{"formula": "W2S3Se", "sg": "P-3m1, No. 164", "xc": "GFN1-xTB (tight binding)", "remark": "doubtful: it relaxed to a cell whose proportions differ from the given one's by over 8%", "average volume per atom [Å³/atom]": 17.4}